| formula | system | functional | remark | binding energy of the reactant to the surface (negative if bound) [eV] | net energy change from isolated reactants to isolated products at the most favorable site examined [eV] |
|---|---|---|---|---|---|
| α-cristobalite SiO2(101) with 4.9 single silanols per nm² | reaction O-H* + Sn(iPr)(NMe2)3 → O-Sn(iPr)(NMe2)2* + HNMe2 (first ligand exchange), 1.63 nm² cell | r²SCAN+rVV10 | not checked against measurements | -1.40 | -1.65 |